Calculated properties

formula; space group; functional; atomic volume [Å3/atom]
SSeSn4Te2; #123; r²SCAN; 29